Computed values

## amorphous Ga-Zn oxide (Ga:Zn = 1:2), Ga atom (bonded to 4 O at 1.82 to 1.89 Å), defect-free, quenched sample 2
HSE06 on r2SCAN geometries results
remark: such values missed their lab check; a learned potential made the glass
C_Q(⁷¹Ga): -11.4 MHz

## gas-phase reaction CH3C(O)OH + SiH(NH2)3 → H2 + Si(NH2)3(OC(O)(CH3)), second reactant: a molecular model of a hydride on nitride; surface modeled: silicon nitride
PW6B95-D3(BJ)//ωB97X-D3(BJ) results
remark: not checked against measurements
activation enthalpy at 298 K relative to the separated reactants on the singlet surface: 68.6 kJ mol⁻¹

## BaCu6As2 (P4/mmm), r2SCAN structure
LAK + Boltzmann transport with a constant mean free path results
remark: the same calculation in r2SCAN missed its lab check
295 K ordinary Hall coeff. (low field, B along a, − for electrons, + for holes): 6.24 ×10⁻¹⁰ m³/C
low-field ordinary Hall coeff. (295 K, B ∥ c, n-type negative): -2.28 ×10⁻¹⁰ m³/C
direction-averaged initial slope dρ_H/dB of the ordinary Hall resistivity at 295 K (negative if electron-like): 3.40 ×10⁻¹⁰ m³/C

## bare RuAl(110) surface, Si atom (in F3Si; bonded to 3 F, and to Ru of the surface) of reacted SiF4 (split into F3Si (on Ru) and F (on Al and Ru)), adsorption density 1.00 nm⁻²
r2SCAN+rVV10 results
remark: other products may be lower
smallest bonded Si–F distance: 1.59 Å
maximum Si–F bond length: 1.66 Å
length of the Si-Ru bond to the substrate: 2.33 Å
height above the topmost non-hydrogen atom of the adsorbate-free surface: 2.2 Å

## gas-phase dissociative ionization e⁻ + Me-amd → CH3NC(CH3)N + CH3⁺ + 2 e⁻, parent molecule: the neutral radical of the N,N'-dimethylacetamidinato ligand
r2SCAN-D4//ωB97X-D3(BJ) results
remark: not checked against measurements
0 K thermochemical threshold energy: 13.05 eV

## hydrogenated amorphous silicon nitride (SiN:H) with 20% H (modelled as Si44N62H26), reaction Si-H + H2S → Si-SH + H2 of one molecule with one Si-H bond, at one 1.47 Å bond picked as typical, with the attacked Si bonded to 1 H and 3 N, and the leaving H to 1 Si
transition-state theory on r2SCAN+rVV10 results
remark: not checked against measurements; the glass is a bond-switching model; other bonds change too; may be several orders of magnitude too high; leaves out any barrier to the bond's final parting; no tunnelling or back reaction
log10 of the rate constant in s⁻¹ from the pre-reaction complex at 25 °C: -13.6
log10 of the reaction rate per bond in s⁻¹ at 25 °C, in equilibrium with the gas at 1 bar: -29.4

## gaseous PbMe4, name: tetramethyllead
B2GP-PLYP-D3(BJ)//ωB97X-D3(BJ) results
remark: not checked against measurements; the ion is at best metastable
electron affinity (adiabatic): -0.30 eV
vertical photodetachment energy of the anion: 0.95 eV

## gas-phase dissociative ionization e⁻ + HfBr(NMe2)3 → HfBr(NMe2)2 + NMe2⁺ + 2 e⁻
r2SCAN-D4//ωB97X-D3(BJ) results
remark: not checked against measurements; a ground state's spin is unsure; the ion is taken intact, though it has a lower isomer
0 K thermochemical threshold energy: 12.60 eV